Computed values

[harmonic transition-state theory on r²SCAN+rVV10//rev-vdW-DF2] surface reaction SiF3N(CH3)2* → N(CH3)2* + SiF3* on C54 TiSi2(131) (Si/Ti termination, a < b < c setting) (remark: the same calculation in rev-vdW-DF2 missed its lab check on barriers; DFT didn't follow the whole path): log10 kf(200 °C) in s⁻¹ = 9.5, log10 kf(300 °C) in s⁻¹ = 10.0, log10 kf(400 °C) in s⁻¹ = 10.3, base-10 logarithm of the per-site reverse rate constant in s⁻¹ at 300 °C and unit coverages = 1.9, log10 of the reactive uptake coefficient per gas-surface collision at T = 300 °C = 0.0
[harmonic transition-state theory on r²SCAN+rVV10//rev-vdW-DF2] the reaction Mo(C6H6)(CO)3* → Mo(C6H6)(CO)2* + CO* on Mo(110) precovered with 11.4 H per nm², 1.75 nm² cell (remark: the same calculation in rev-vdW-DF2 missed its lab check on clean surfaces' barriers; the barrier may be too high, as the path starts above the reactants' lowest state; only an estimate, as no saddle converged; may be too fast, as any rise to the separated fragments isn't counted): log10 kf(200 °C) in s⁻¹ = 3.6, log10 kf(300 °C) in s⁻¹ = 5.3, log10 kf(400 °C) in s⁻¹ = 6.5, common logarithm of the reaction probability per surface collision from the gas phase at 300 °C, layer blocking not included = 0.0
[harmonic transition-state theory on optB88-vdW//rev-vdW-DF2] reaction Ru(Me-amd)2(CO)2* + O* → Ru(Me-amd)(CO)2* + CH3NC(CH3)(O)NCH3* on Ru(10-15) precovered with 5.9 O per nm², 1.69 nm² cell, Me-amd: N,N'-dimethylacetamidinate (remark: the same calculation in rev-vdW-DF2 missed its lab check on clean surfaces' barriers; the layer rearranges into a higher form than its reference, and a lower one may exist; the search may have missed a lower arrangement of the layer; the path's real top is probably higher; only an estimate, as no saddle converged; may be too fast, as any rise to the separated fragments isn't counted): log10 of the forward rate constant in s⁻¹ at 200 °C, per site at unit coverages = -3.3, log10 of the forward rate constant in s⁻¹ at 300 °C, per site at unit coverages = -0.7, log10 of the forward rate constant in s⁻¹ at 400 °C, per site at unit coverages = 1.1
[harmonic transition-state theory on optB88-vdW//rev-vdW-DF2] surface reaction RhCl(CO)2_ads → Rh(CO)2_ads + Cl_ads on Rh(111) with 5.0 × 10¹⁴ cm⁻² of preadsorbed C2H5, supercell area of 1.01 nm² (remark: the same calculation in rev-vdW-DF2 missed its lab check on clean surfaces' barriers; the layer rearranges into a higher form than its reference, and a lower one may exist; may be too fast, as any rise to the separated fragments isn't counted): log10 kf(200 °C) in s⁻¹ = 11.4, log10 kf(300 °C) in s⁻¹ = 11.7, log10 kf(400 °C) in s⁻¹ = 11.9
[harmonic transition-state theory on RPBE//rev-vdW-DF2] fluorine loss from adsorbed SiF3I (SiF3I* → SiF2I* + F*) on the Mo/Si-terminated (110) slab of tetragonal MoSi2 (remark: only an estimate, as no saddle converged): log10 kf(200 °C) in s⁻¹ = 4.3, log10 kf(300 °C) in s⁻¹ = 5.8, log10 kf(400 °C) in s⁻¹ = 6.8, base-10 logarithm of the per-site reverse rate constant in s⁻¹ at 300 °C and unit coverages = -1.1, log10 of the reactive uptake coefficient per gas-surface collision at T = 300 °C = -10.4
[harmonic transition-state theory on rev-vdW-DF2] CH3CH2OH* decomposition to CH3CHOH* and H* on the (111) face of iridium carrying 3.1 acetylacetonate groups per square nanometer, 1.61 nm² cell, acac: acetylacetonate (remark: this method missed its lab check on clean surfaces' barriers; the layer has a lower arrangement that the search missed; the search may have missed a lower arrangement of the layer): log10 kf(200 °C) in s⁻¹ = 4.8, log10 kf(300 °C) in s⁻¹ = 6.3, log10 kf(400 °C) in s⁻¹ = 7.3, common logarithm of the reaction probability per surface collision from the gas phase at 300 °C, layer blocking not included = -8.0
[harmonic transition-state theory on optB88-vdW//rev-vdW-DF2] reaction Zr(CH3)F3* + H* → ZrF3* + CH4* on Al-terminated D023-ZrAl3(110) (remark: the same calculation in rev-vdW-DF2 missed its lab check on barriers; the saddle is only one stage's, and another may be higher; DFT didn't follow the whole path): log10 of the forward rate constant in s⁻¹ at 200 °C, per site at unit coverages = 3.7, log10 of the forward rate constant in s⁻¹ at 300 °C, per site at unit coverages = 5.5, log10 of the forward rate constant in s⁻¹ at 400 °C, per site at unit coverages = 6.7, base-10 logarithm of the per-site reverse rate constant in s⁻¹ at 300 °C and unit coverages = 6.9
[harmonic transition-state theory on RPBE//rev-vdW-DF2] the reaction Al(iPr-amd)Cl2* → AlCl2* + iPr-amd* on Al-terminated Ni2Al3(10-11), iPr-amd: N,N'-diisopropylacetamidinate (remark: the reactant is unbound in this method, so this means little): log10 kf(200 °C) in s⁻¹ = 8.8, log10 kf(300 °C) in s⁻¹ = 9.7, log10 kf(400 °C) in s⁻¹ = 10.4
[harmonic transition-state theory on rev-vdW-DF2] (CH3)3CNH(a) → CH3C(CH3)NH(a) + CH3(a), HfN(100), Hf/N termination (remark: this method missed its lab check on barriers): log10 kf(200 °C) in s⁻¹ = -0.9, log10 kf(300 °C) in s⁻¹ = 1.6, log10 kf(400 °C) in s⁻¹ = 3.3, base-10 logarithm of the per-site reverse rate constant in s⁻¹ at 300 °C and unit coverages = -0.3
[harmonic transition-state theory on optB88-vdW//rev-vdW-DF2] the reaction Al(dmap)(CH3)* → Al(CH3)* + dmap* on Al-terminated NiAl(100), dmap: 1-dimethylamino-2-propoxide (remark: the same calculation in rev-vdW-DF2 missed its lab check on barriers; the barrier may be far too high, as the path may not begin at the reactant's lowest pose; DFT didn't follow the whole path): log10 kf(200 °C) in s⁻¹ = 7.5, log10 kf(300 °C) in s⁻¹ = 8.5, log10 kf(400 °C) in s⁻¹ = 9.1, base-10 logarithm of the per-site reverse rate constant in s⁻¹ at 300 °C and unit coverages = 3.4
[harmonic transition-state theory on RPBE//rev-vdW-DF2] the reaction CHNC(CH3)NC* → CH3C(N)NC* + CH* on Al/Ru-terminated RuAl(110): log10 kf(200 °C) in s⁻¹ = 1.1, log10 kf(300 °C) in s⁻¹ = 3.3, log10 kf(400 °C) in s⁻¹ = 4.8, base-10 logarithm of the per-site reverse rate constant in s⁻¹ at 300 °C and unit coverages = 0.6